Simulation summary

In5Ga3S8 in P3m1 | MACE-MPA-0+D3(BJ) (machine-learned potential) (remark: without LO-TO splitting) | top optical phonon 317 cm-1
SiO2 in Cmcm | HSE06@PBE | calculated band gap 7.25 eV; vs expt.: SiO2 (hexagonal, P3121): band gap 8.9 eV (direct)
InGa2P3 in Imm2 | DFT-r2SCAN | volume 21.9 Å³/atom
ScPbPI2 in P-6m2 | r²SCAN+rVV10 | hole mass (harmonic mean over directions) 1.061 m_e